DFT results

Q: What does BEEF-vdW on rescaled rev-vdW-DF2 geometries give for subsurface interstitial O under the W(110) surface (the most weakly bound atom of an adsorbed layer of 5.3 O atoms/nm² (3 per cell), with the others left on the surface, most stable site up to 2.15 Å deep) (remark: the same calculation in rev-vdW-DF2 missed its lab check on pure metals; metastable, as a structure with another adatom moved lies lower)?
A: The energy difference ΔE with respect to O at the surface adsorption site is 4.23 eV.

Task: estimate the BEEF-vdW on rescaled rev-vdW-DF2 geometries result for O at a subsurface interstitial site of Sc-terminated ScSi(010) (axes c < a < b, the most weakly bound atom of an adsorbed layer of 5.2 O atoms/nm² (3 per cell), with the others left on the surface, most stable site 2.15 to 4.3 Å deep) (remark: the same calculation in rev-vdW-DF2 missed its lab check on pure metals; metastable, as a structure with a displaced host atom lies lower).
Answer: energy difference ΔE with respect to O at the surface adsorption site 0.61 eV